Calculated properties

We ran r2SCAN+rVV10 on r2SCAN geometries on the recoil ejection of H from the surface of AlN(10-10) with a single F on each outermost Al and a single H on each outermost N (primary knock-on atom H, 0.64 Å deeper than the outermost atom, 1 H–N bond to the slab, directed along the normal toward vacuum, 0.93 nm² cell, 0 K) (remark: not checked against measurements) and found that its neutral H removal energy at frozen geometry is 5.21 eV.
When an O atom (bonded to 1 In and 2 Ga; 2.98 Å from the defect) at an O vacancy (charge +2; the missing O was bonded to 2 Ga and 1 Zn; nearest metals Ga at 1.9 Å, Zn at 2.1 Å, Ga at 2.6 Å, Ga at 3.4 Å and Ga at 3.4 Å) in non-crystalline In–Ga–Zn oxide with [In]:[Ga]:[Zn] = 1:4:1 is calculated with r2SCAN (remark: not checked against measurements; a learned potential made the glass; includes a lasting rearrangement of the glass; without the cell's charged background, about 0.2 eV higher per unit of positive charge; with the core hole its sign may differ), the initial-state oxygen 1s core-electron binding energy minus its mean value in the film without defects is 0.09 eV and the O 1s BE shift (initial state only, same atom, defective minus pristine) is 0.03 eV.
When an In atom (bonded to 6 O and 1 H; to 6 O without the defect; 2.02 Å from the defect) at interstitial H (charge -1; as H on metal; nearest metals Ga at 1.5 Å, In at 2.0 Å, In at 2.8 Å, Ga at 3.1 Å and In at 3.5 Å) in amorphous indium gallium oxide with an atomic In:Ga ratio of 1:1 is calculated with r2SCAN (remark: such values missed their lab check, which had only other elements; a learned potential made the glass; usually not the lowest form at this charge), the indium-115 quadrupolar coupling C_Q is 195 MHz and the quadrupolar asymmetry parameter ηQ is 0.84.
When the second transition state in the aqueous cleavage of the Si-O bond of Si(OSiH3)3-OH (a cluster model of SiO2) by water (helped by ethylenediamine) (3 further explicit waters, etchant at 1 mol/L, associative path; at this point: H transfer) is calculated with B3LYP-D4/C-PCM, the d(Si–O) for the bond to the leaving group is 1.668 Å and the imaginary frequency (absolute value) is 606 cm^-1.
We ran HSE06 ΔSCF on r2SCAN+rVV10 geometries on an F atom (bonded to Mo, and to Hf of the surface; accepting an H bond from O; F-Mo 2.01 Å, F-surface Hf 2.40 Å) of intact adsorbed MoF6 on hydroxylated (-111) surface of monoclinic HfO2 (2.3 terminal OH/nm², 2.3 bridging OH/nm², 2.3 H2O/nm²) (surface coverage 0.76 nm⁻²) (remark: not checked against measurements; a bond of the surface opens) and found that its ΔBE(F 1s) vs. F bonded to Mo in MoF6(g) is -3.13 eV.
We ran harmonic transition-state theory on optB88-vdW//rev-vdW-DF2 on AlH2Cp(ads) → AlH2(ads) + C5H5(ads) on Al/Co-terminated CoAl (110) (remark: the same calculation in rev-vdW-DF2 missed its lab check on barriers; an adsorbate's ring lies on the surface, and has nearly left its metal; the program warned about an electronic state) and found that its log10(k1/s⁻¹), forward step, T = 200 °C is 6.9, its log10(k1/s⁻¹), forward step, T = 300 °C is 8.0 and its log10(k1/s⁻¹), forward step, T = 400 °C is 8.9.
We ran r2SCAN on an O atom (neighbours Ga at 1.88 Å (which has 4 O), Ga at 1.98 Å (4 O), Zn at 2.10 Å (4 O), In at 2.18 Å (5 O); 2.41 Å from the defect) at an O vacancy holding one H (charge +1; as H on metal; the missing O was bonded to 2 In, 1 Ga and 1 Zn; nearest metals Ga at 1.6 Å, Zn at 2.1 Å, In at 2.4 Å, In at 2.5 Å and Ga at 3.2 Å) in non-crystalline In–Ga–Zn oxide with [In]:[Ga]:[Zn] = 4:1:1 (remark: not checked against measurements; a learned potential made the glass; without the cell's charged background, about 0.2 eV higher per unit of positive charge; with the core hole its sign may differ) and found that its initial-state oxygen 1s core-electron binding energy minus its mean value in the film without defects is 1.00 eV and its O 1s BE shift (initial state only, same atom, defective minus pristine) is 0.48 eV.
When an O atom (bonded to 1 In and 2 Zn; 3.34 Å from the defect) at an O vacancy holding one H (charge -1; as H on metal; the missing O was bonded to 1 In and 2 Zn; nearest metals Zn at 1.6 Å, Zn at 1.8 Å, In at 1.8 Å, Zn at 2.8 Å and In at 2.9 Å) in non-crystalline In–Ga–Zn oxide with [In]:[Ga]:[Zn] = 1:1:4 is calculated with HSE06 on r2SCAN geometries (remark: such values missed their lab check; a learned potential made the glass; metals trap two of the electrons, and in HSE06 such forms are almost never as stable as charge +1; the sign means little, as η is near 1), the oxygen-17 quadrupolar coupling C_Q is 3.50 MHz.
We ran ωB97M-V//r2SCAN+rVV10 on CH4 adsorbed on hydroxylated MgO(111), with 13.1 bridging OH per nm² (molecular adsorption, coverage 1.09 nm⁻²) (remark: not checked against measurements) and found that its ΔE_ads (negative means binding) is -0.14 eV.
We ran optB88-vdW//rev-vdW-DF2 on the reaction Al(N(CH3)2)2(iPr-amd)* → Al(N(CH3)2)(iPr-amd)* + N(CH3)2* on Al-terminated NiAl(100) (iPr-amd: N,N'-diisopropylacetamidinate) (remark: the same calculation in rev-vdW-DF2 missed its lab check) and found that its activation barrier relative to the adsorbed reactant is 0.48 eV and its apparent activation energy relative to the gas-phase reactant is -2.66 eV.
When the reaction SiH3CH3* → CH3* + SiH3* on Si-terminated Mo3Si(110) precovered with 7.4 CH3 per nm² (supercell area of 1.35 nm²) is calculated with RPBE//rev-vdW-DF2 (remark: the layer has a lower arrangement that the search missed; the layer rearranges into a higher form than its reference, and a lower one may exist), the apparent activation energy relative to the gas-phase reactant is 2.13 eV and the coverage-induced shift of the transition-state energy from its clean-surface value, both relative to the gas phase is 1.90 eV.
We ran PBE0-D3(BJ)//ωB97X-D3(BJ) on the gas-phase protolysis Rh(hfac)(CO)2 + HN(CH3)2 → Rh(N(CH3)2)(CO)2 + Hhfac (Hhfac: hexafluoroacetylacetone (enol), hfac: hexafluoroacetylacetonate) (remark: the same calculation in ωB97M-V missed its lab check on transition metals' reaction enthalpies) and found that its ΔH of reaction at 298 K is 139.8 kJ/mol.
We ran binary-encounter-Bethe (BEB) theory on Hartree-Fock orbitals with an ωB97M-V threshold on gaseous BiF (name: bismuth monofluoride) (remark: this method missed its lab check) and found that its maximum total electron-impact ionization cross section is 5.55 Å².
We ran r2SCAN with a full core hole on an O atom (neighbours Zn at 1.94 Å (which has 5 O), In at 2.10 Å (6 O), In at 2.14 Å (6 O), In at 2.28 Å (5 O)) in amorphous In-Zn oxide (In:Zn = 1:2) (defect-free, quenched sample 5, 1 eV broadening, energy scale calibrated to ZnO's measured peak) (remark: such values missed their lab check; a learned potential made the glass) and found that its X-ray absorption onset E_onset at the O K edge (0.25 Mb criterion) is 531.81 eV, its intensity-weighted mean energy of the O K-edge absorption (528–548 eV) is 538.52 eV, its photon energy of the 1st of 3 absorption maxima at the oxygen K edge is 533.7 eV, its O K-edge absorption peak energy (2nd of 3 peaks) is 537.9 eV and its O K-edge photoabsorption peak location (no. 3 of 3) is 540.4 eV.
When a Cu interstitial defect in zinc-blende CdTe is calculated with DD-RSH-CAM, the d_min(Cu–Te), q = +1 is 2.65 Å.
We ran B3LYP-D4/C-PCM on TS2 for Ge–Si bond cleavage in GeH(SiH3)F-SiH3 (SiGe cluster model) by aqueous OH⁻ (3 further explicit waters, etchant at 1 mol/L, associative path; at this point: Ge-Si breaks) and found that its d(Ge–Si) for the bond to the leaving group is 3.159 Å and its imaginary frequency (absolute value) is 130 cm^-1.
When interstitial Ga in amorphous HfO2 (mean of per-cell minimum-energy sites) is calculated with r2SCAN (remark: not checked against measurements; a learned potential made the glass; charge or spin leaves the guest in some cells), the (+/0) donor level above the valence band is 3.50 eV.
We ran HSE06 ΔSCF on r2SCAN geometries on Sc on B's site in BN (F-43m) (charge 0, atom: N with 3 B at 1.51 Å and 1 Sc at 1.89 Å, 1.9 Å from the defect) (remark: such values missed their lab check) and found that its N 1s core-level shift relative to the perfect crystal is -1.19 eV.
We ran r2SCAN on dissolved Sn in NbC (Fm-3m) (rich limits set by the pure elements or spontaneous vacancies, ignoring other compounds) (remark: this method missed its lab check; this route is in doubt) and found that its Q (V_Nb mechanism, equilibrium, Nb-rich, from the most stable site) is 7.77 eV, its activation energy for C-vacancy-mediated diffusion at equilibrium under Nb-rich conditions, referenced to the most stable site is 6.04 eV, its activation energy for Nb-vacancy-mediated diffusion at equilibrium under C-rich conditions, referenced to the most stable site is 7.71 eV and its Q (V_C mechanism, equilibrium, C-rich, from the most stable site) is 6.23 eV.
When Cr on the Hf site in ordered Hf0.5Zr0.5O2 (No. 7) (polar orthorhombic phase, Hf and Zr in alternate (001) planes, charge +1, spin 1/2, about C1 symmetry, nucleus: Hf with 7 O at 2.09 to 2.26 Å, 3.55 Å from the atom with the most spin) is calculated with r2SCAN on HSE06 geometries (remark: hardly checked against measurements for such a metal; may be spin-contaminated; the isotropic part lacks core polarization), the ¹⁷⁷Hf isotropic hyperfine parameter a_iso is 3.91 MHz and the ¹⁷⁷Hf anisotropic hyperfine parameter b (A∥ = a + 2b) is 0.52 MHz.
When an ordered monolayer of the carboxylic acid C7HF5O2 (R-COOH → RCOO* + H*, R = pentafluorophenyl, H* on a surface anion) on bare (0001) surface of α-Al2O3 (molecules packed at 2.56 per nm², 1 to a cell) is calculated with rev-vdW-DF2, the ⟨N_bonds⟩ (molecule–surface) is 1 per molecule and the O(molecule)–Al(surface) bond length is 1.83 Å.
We ran r2SCAN+rVV10 on a 5-layer stack of InSe in AbbA BccB AbbA BccB CaaC stacking (bottom-up stacking notation, uppercase anions) and found that its lattice constant a (taken from the isolated layer and kept fixed) is 4.005 Å.
We ran harmonic transition-state theory on optB88-vdW//rev-vdW-DF2 on the reaction CoCp(CO)2* → CoCp(CO)* + CO* on Si-terminated CoSi2(111) precovered with 6.1 Co per nm² (supercell area of 1.49 nm²) (remark: the same calculation in rev-vdW-DF2 missed its lab check on clean surfaces' barriers; may be too fast, as any rise to the separated fragments isn't counted) and found that its log₁₀ of the surface reaction probability per collision from the gas phase at 300 °C is 0.0.
We ran r2SCAN+rVV10 on an unsupported (0001) nanosheet of 7 cation layers taken from the wurtzite polymorph of AlN (P6_3mc) (2×2 cell (33 Å²), OH⁻ on the +P face and H⁺ on the −P face, 3 each, 1 Ga-for-Al substitution(s) in the outermost cation layer at the −P surface) (remark: not checked against measurements) and found that its mean bond-vector displacement upon doping in cation plane 1, counted from the positive polarization face is 0.00 Å, its mean bond-vector displacement upon doping in cation plane 2, counted from the positive polarization face is 0.00 Å, its mean bond-vector displacement upon doping in cation plane 3, counted from the positive polarization face is 0.00 Å, its mean bond-vector displacement upon doping in cation plane 4, counted from the positive polarization face is 0.00 Å, its mean bond-vector displacement upon doping in cation plane 5, counted from the positive polarization face is 0.01 Å and its mean bond-vector displacement upon doping in cation plane 6, counted from the positive polarization face is 0.03 Å.